At the r2SCAN+rVV10 level, HCl on amorphous SiO₂ with fluorine at 4.1 per nm² (molecular adsorption, coverage 0.69 nm⁻²) (remark: one small patch, and a learned potential made the glass; the surface is metastable, as it has a lower form) shows a Q_Bader(adsorbate), net of 0.01 e and a change in vacuum level on adsorption of -0.08 eV.

According to DD-PBE0, interstitial hydrogen in amorphous InGaZnO₄ quenched at 3 K/ps (remark: a learned potential made the glass; the activation energy is too high, to judge by measurements) has a std. dev. over samples of the long-range hopping barrier from the deepest site, charge +1 of 0.19 eV.